| crystal | system | theory | remark | effective frequency of the polar lattice vibrations [cm-1] |
|---|---|---|---|---|
| scandium and tungsten co-doped tetragonal-phase ZrO$_{2}$ (P42/nmc), at 6.25% and 3.12% of cation sites, respectively | stress-free, one quasi-random Zr29Sc2WO64 cell | r²SCAN+rVV10 | the cell is held, and may deform if free | 214 |
| barium and niobium co-doped tetragonal-phase ZrO$_{2}$ (P42/nmc), at 6.25% and 12.5% of cation sites, respectively | stress-free, one quasi-random Zr26Nb4Ba2O64 cell | r²SCAN+rVV10 | the tetragonal cell is distorted, and is tetragonal only on average; the cell is held, and may deform if free | 242 |